Simulation summary

## hexagonal GaN, Pd incorporated on the Ga sublattice, charge 0, spin 3/2, about C3v symmetry, nucleus: N with 3 Ga at 1.93 to 1.94 Å and 1 Pd at 2.09 Å, 2.09 Å from the atom with the most spin, mean of 4 alike
HSE06 results
¹⁴N Fermi contact hyperfine constant: 11.4 MHz
dipolar hyperfine coupling T of ¹⁴N (A∥ = A_iso + 2T): 4.23 MHz
¹⁴N NQCC: 0.97 MHz
asymmetry parameter of the electric-field-gradient (EFG) tensor: 0.03
Voronoi atomic spin population ρ: 0.327 electrons
s-orbital spin population in the atom's PAW sphere: 0.015 electrons

## w-AlN, complex of an Al vacancy defect and Sc incorporated on the Al sublattice, charge -1, spin 1, about Cs symmetry, nucleus: N with 3 Al at 1.87 to 1.89 Å, with the most spin, mean of 2 alike
DD-PBE0 on HSE06 geometries results
¹⁴N Fermi contact hyperfine constant: 14.8 MHz
dipolar hyperfine coupling T of ¹⁴N (A∥ = A_iso + 2T): 18.3 MHz
¹⁴N NQCC: 5.34 MHz
Voronoi atomic spin population ρ: 0.807 electrons